Computed values

Q: What does rev-vdW-DF2 give for Mg on S's site in free-standing monolayer 2H-WS2?
A: The most stable charge with Fermi level in mid gap is 0.00 e.

Task: estimate the rev-vdW-DF2 result for substitutional defect Zr_Pt in an unsupported 1T-PtSe2 sheet one monolayer thick.
Answer: most stable charge with Fermi level in mid gap 0.00 e